r²SCAN+SOC gives a neutral Si vacancy defect (site 9 of 12) in GeSi12C3 (space group P1) (supercell of 32 atoms) a density of electronic states g(E) within roughly 0.4 eV on either side of the Fermi level of 0.161 states/eV per atom.
r2SCAN meta-GGA gives a neutral Pt vacancy defect (site 1 of 4) in Sr3LaPt8 (space group Cm) (supercell of 36 atoms) a density of electronic states g(E) within roughly 0.4 eV on either side of the Fermi level of 0.548 states/eV per atom.
r2SCAN meta-GGA gives OsOCl2 (space group Immm) a density of electronic states g(E) within roughly 0.4 eV on either side of the Fermi level of 0.196 states/eV per atom.
HSE06 hybrid DFT predicts that Zn incorporated on the Mn sublattice in MnFe4 (space group R-3m) (1 out of 7) has a density of electronic states g(E) within roughly 0.4 eV on either side of the Fermi level of 0.389 states/eV per atom, a spin polarization near the Fermi level of -55.35 %, a total spin moment per cell of 97.13 Bohr magnetons and a highest spin magnetic moment among all atomic sites of 3.550 Bohr magnetons.
HSE06 hybrid DFT gives Ca incorporated on the Sr sublattice (next to 10 Ag and 8 Zn) in Sr2Ag5Zn5 (space group Pmmm) (1 out of 4) a density of electronic states g(E) within roughly 0.4 eV on either side of the Fermi level of 0.386 states/eV per atom.
GGA-PBEsol predicts that Ag incorporated on the Sn sublattice (site 1 of 3) in Sn5HgSe6 (space group C2/m) (1 out of 15) has a density of electronic states g(E) within roughly 0.4 eV on either side of the Fermi level of 0.303 states/eV per atom.
rev-vdW-DF2 gives Ru9Zn7Sb8 (space group Fm-3m) a density of electronic states g(E) within roughly 0.4 eV on either side of the Fermi level of 0.654 states/eV per atom.
HSE06 hybrid DFT gives La2CuAl6Si4 (space group R-3m) a density of electronic states g(E) within roughly 0.4 eV on either side of the Fermi level of 0.227 states/eV per atom.
BEEF-vdW predicts that 3R-NbSe2 has a density of electronic states g(E) within roughly 0.4 eV on either side of the Fermi level of 0.737 states/eV per atom.
r2SCAN meta-GGA gives Nb incorporated on the Ta sublattice in Ta2Pt (space group I4/mcm) (1 out of 16) a density of electronic states g(E) within roughly 0.4 eV on either side of the Fermi level of 0.694 states/eV per atom.
GGA-PBEsol gives a neutral Pd vacancy defect (next to 5 In and 7 Pd) in Pd2In (space group C2/m) (supercell of 36 atoms) a density of electronic states g(E) within roughly 0.4 eV on either side of the Fermi level of 0.338 states/eV per atom.
r²SCAN+SOC gives MnGa6 (space group Cmcm) a density of electronic states g(E) within roughly 0.4 eV on either side of the Fermi level of 0.291 states/eV per atom.
DFT-LDA predicts that Ta (space group Im-3m) has a density of electronic states g(E) within roughly 0.4 eV on either side of the Fermi level of 1.304 states/eV per atom.
GGA-PBEsol predicts that Nb incorporated on the vanadium sublattice in VMo7 (space group R-3m) (1 out of 4) has a density of electronic states g(E) within roughly 0.4 eV on either side of the Fermi level of 0.567 states/eV per atom.
r2SCAN meta-GGA gives Nb incorporated on the Sc sublattice in Sc2Mn2CSi2 (space group I4/mmm) (1 out of 10) (remark: doubtful) a density of electronic states g(E) within roughly 0.4 eV on either side of the Fermi level of 0.623 states/eV per atom, a total spin moment per cell of 12.09 Bohr magnetons and a highest spin magnetic moment among all atomic sites of 2.235 Bohr magnetons.
r2SCAN meta-GGA gives I incorporated on the Te sublattice (site 4 of 6) in Ge3Bi2Te6 (space group Cm) (1 out of 18) a density of electronic states g(E) within roughly 0.4 eV on either side of the Fermi level of 0.319 states/eV per atom.